Simulation summary

compound & space group & case & functional & remark & highest optical phonon frequency at Γ [cm⁻¹] \\
\hline
Ir$_2$PtTi$_3$ & P4/mmm & (001)-plane biaxial strain: +1.2% & PBEsol & without LO-TO splitting & 301 \\
Cd$_5$S$_4$Se & I-4 & - & PET-OMAD-S (machine-learned potential) & without LO-TO splitting & 286 \\
O$_2$TeY$_2$ & I4/mmm & - & r2SCAN & without LO-TO splitting & 517 \\
HfZrAl2 & Amm2 & - & PET-OMAD-S (machine-learned potential) & without LO-TO splitting & 387 \\
Al$_2$B$_3$N$_5$ & R3m & - & PBEsol & without LO-TO splitting & 1207 \\
Li$_3$Tl & Fm-3m & (111)-plane biaxial strain: +1% & PET-OMAD-S (machine-learned potential) & without LO-TO splitting & 345 \\
Cu2GaAlO4 & P-3m1 & - & r2SCAN & without LO-TO splitting & 794 \\
CsLi2Sb & Pmmn & - & PET-OMat-S (machine-learned potential) & without LO-TO splitting & 381 \\
Ba$_2$H$_7$Tc & Cm & - & PBEsol & without LO-TO splitting & 1938 \\
Cd4SSeTe2 & R3m, rhombohedral & at 3 GPa & PBEsol & without LO-TO splitting & 215 \\
As$_2$B$_5$PSb$_2$ & Imm2 & - & PET-OMat-S (machine-learned potential) & without LO-TO splitting & 715 \\
CdPbO3 & R-3 & - & SevenNet-0 (machine-learned potential) & without LO-TO splitting & 499 \\
H$_6$Mg$_2$Sr & P-31m & -2.25% biaxial strain parallel to (11-20), zero out-of-plane strain & optPBE-vdW & without LO-TO splitting & 1384 \\
AgGaMg$_2$Te$_4$ & I-42m & uniaxial ε_[001] = +4.5%, ε$_⊥$ = 0 & PET-OMAD-S (machine-learned potential) & without LO-TO splitting & 245 \\
Ga$_2$MgSrZn & I-4m2 & at p = 3 GPa & r2SCAN & without LO-TO splitting & 265 \\
ZnAg2SiS4 & Pmn21 & - & PBEsol & without LO-TO splitting & 519 \\